Computed values

* h-BN (P6_3/mmc), Mg-on-B substitution adjacent to a B-on-N antisite defect, at the measured lattice, charge +2, spin 1/2, about Cs symmetry, nucleus: B with 2 N at 1.42 to 1.48 Å, 2.9 Å from the atom with the most spin, mean of 2 alike: DD-PBE0 on HSE06 geometries ¹¹B Fermi contact term A_iso -0.30 MHz, axial part b of the boron-11 hyperfine tensor (where A∥ = a + 2b) 4.96 MHz, ¹¹B quadrupolar coupling constant CQ 3.08 MHz, local spin population from Voronoi analysis 0.076 electrons